Calculations on Ca3Pt4Zn7 [C2/m] with r2SCAN yield a volume of 18 Å³/atom.